Simulation summary

r2SCAN with HSE06 band edges gives Gaᵢ in BaGaF₅ (P2₁2₁2₁) (remark: further charges may be stable) a zero-phonon energy for hole capture at a centre of charge +2 of 4.63 eV, a reorganisation energy λ for hole capture by a centre of charge +2 of 2.56 eV, a luminescence band maximum for radiative capture of a hole by the defect with charge +2 of 2.07 eV and a FWHM at 300 K of the luminescence from hole capture by a centre of charge +2 of 0.95 eV.
r2SCAN+rVV10 predicts that ordered Mg₀.₂₅Hg₀.₇₅Te (P4̄3m) has a calculated energy band gap of 0.37 eV.